{"compound": "TiNiAl2", "space_group": "P4/mmm", "system": "(110) surface, slab thickness = 4.0 Å", "method": "r2SCAN", "remark": "doubtful: it includes the strain energy of another functional's geometry", "γ_surf [J/m^2]": 1.75}